- orthorhombic ZrSi2 (zirconium disilicide) (space group Cmcm), freestanding 0.42-nm-diameter nanowire oriented along the [100] direction, 3 atoms per unit cell, composition ZrSi2: r²SCAN (remark: magnetic here, unlike the bulk, perhaps spuriously; another spin state competes) largest atomic magnetic moment 0.81 μB, lowest atomic magnetic moment (negative if opposed to the largest) -0.01 μB, net sum of the atomic magnetic moments (per 3-atom cell) 0.80 μB
- Al3Ir (space group P63/mmc), free-standing 0.46 nm diameter [10-10] nanowire, 8 atoms per repeat, as Al6Ir2: RPBE on rescaled r2SCAN geometries (remark: partly reconstructed from the ideal cut) largest atomic magnetic moment 0.07 μB, lowest atomic magnetic moment (negative if opposed to the largest) 0.04 μB, net sum of the atomic magnetic moments (per 8-atom cell) 0.38 μB
- hexagonal Ti (titanium) (space group P6_3/mmc), substrate-free layer, 1.11 nm thick, parallel to the (10-11) plane, 10 atomic planes, both surfaces ending in Ti 0.37 Å above the adjacent plane as cut: RPBE on rescaled r2SCAN geometries (remark: functionals differ widely on its moments) largest atomic magnetic moment 0.92 μB, lowest atomic magnetic moment (negative if opposed to the largest) -0.92 μB, net sum of the atomic magnetic moments (per 10-atom cell) 0.00 μB
- TiSi2 (space group Cmcm), free-standing 0.45 nm diameter [100] nanowire, 4 atoms per repeat, as TiSi3: r²SCAN (remark: partly reconstructed from the ideal cut; magnetic here, unlike the bulk, perhaps spuriously) largest atomic magnetic moment 1.46 μB, lowest atomic magnetic moment (negative if opposed to the largest) -0.05 μB, net sum of the atomic magnetic moments (per 4-atom cell) 1.41 μB